Calculated properties

Crystal, Symmetry, Functional, Computed smallest direct gap [eV]
ZrKF5, Immm, HSE06, 8.319
Al2InNP2, Imm2, vdW-DF3-opt2, 0.852